Calculated properties

W_In near the a-Al₂O₃/a-In₃GaZn₂O₈ interface (within non-crystalline In₃GaZn₂O₈, 2.5 Å from interface no. 1) was studied in HSE (remark: one site in one model; shallow levels aren't counted), where its stable charge across the gap of amorphous In3GaZn2O8 equals 3 e.

Within HSE, oxygen vacancy near the a-HfO₂/a-In₃GaZn₂O₈ interface (z = 6.4 Å into a-In₃GaZn₂O₈ (z = 0 at interface 1), bonding neighbors: 1 Ga, 2 In, 1 Zn) (remark: one site in one model; shallow levels aren't counted; a lower structure may be missing) is found to have a stable charge across the gap of amorphous In3GaZn2O8 of 2 e.